Simulation summary

free-standing (011) slab of polar orthorhombic (Pca21) Hf₀.₅Zr₀.₅O₂ with 8 cation layers, polar axis: c, cation order: alternating Hf/Zr planes, cell: 1×2 (75 Å²), adsorbates per cell: 1 OH⁻ (positive face) and 1 H⁺ (negative face) by one-shot HSE06 on r²SCAN+rVV10 orbitals and geometries (remark: this method missed its lab check; sensitive to the arrangement of H; the k-mesh can miss a band edge) → ionisation energy (from the bulk band edge, polarization's positive face) 7.36 eV, ionisation energy (from the bulk band edge, polarization's negative face) 8.00 eV
a free-standing (011) film of 8 cation layers cut from antipolar orthorhombic (Pbca) ZrO2, indexed on a 10.1 × 5.3 × 5.1 Å cell, with 3 H2O taken up on each face per 74 Å² cell by one-shot HSE06 on r²SCAN+rVV10 orbitals and geometries (remark: not checked against measurements; sensitive to the arrangement of H; the k-mesh can miss a band edge) → ionisation energy (face with the higher vacuum level) 7.43 eV, ionisation energy (face with the lower vacuum level) 7.40 eV, electron affinity (face with the higher vacuum level) 1.92 eV, electron affinity (face with the lower vacuum level) 1.89 eV, calculated band gap (counting any surface states) 5.5 eV
freestanding (1̄11)-oriented monoclinic ZrO₂ (P21/c) thin film with a thickness of 6 cation layers, bare, doped with 1 La for Zr and 1 interstitial H per 44 Å² cell, dopants in the middle layers by one-shot HSE06 on r²SCAN+rVV10 orbitals and geometries (remark: not checked against measurements; the k-mesh can miss a band edge) → ionisation energy (face with the higher vacuum level) 7.58 eV, ionisation energy (face with the lower vacuum level) 7.00 eV, electron affinity (face with the higher vacuum level) 3.03 eV, electron affinity (face with the lower vacuum level) 2.45 eV, calculated band gap (counting any surface states) 4.5 eV
a free-standing (100) film of 12 cation layers cut from monoclinic (P21/c) HfO2, bare by r²SCAN+rVV10 (remark: the same calculation in HSE06 missed its lab check; the k-mesh can miss a band edge) → ionisation energy (from the bulk band edge, mean of both faces) 7.91 eV
a free-standing (-201) film of 6 cation layers cut from β (C2/m) Ga2O3, indexed on a 12.2 × 3.0 × 5.8 Å cell, 2×1 cell, with 1 × (O replaced by 2 F) on each face per 45 Å² cell by r²SCAN+rVV10 (remark: the same calculation in HSE06 missed its lab check; the k-mesh can miss a band edge) → ionisation energy (from the bulk band edge, mean of both faces) 9.57 eV
unsupported (001) nanosheet of 6 cation layers taken from the θ polymorph of Al₂O₃ (C2/m), indexed on a 11.8 × 2.9 × 5.6 Å cell, 2×1 cell, with 1 × (O replaced by 2 Cl) on each face per 34 Å² cell by one-shot HSE06 on r²SCAN+rVV10 orbitals and geometries (remark: this method missed its lab check; the k-mesh can miss a band edge) → ionisation energy (from the bulk band edge, mean of both faces) 9.43 eV